Computed values

compound & space group & functional & crystallographic density D$_x$ [g/cc] & E$_{compound}$ − E$_{competing}$ phases [meV atom⁻¹] & atomization energy per atom [eV/atom] \\
\hline
BaHf(BO3)2 & R-3c & DFT (r2SCAN) & 5.53 & -35 & 6.99 \\
Ta$_{32}$Sr$_7$RaO$_{88}$ & P312 & DFT (r2SCAN) & 7.91 & 5 & 7.26 \\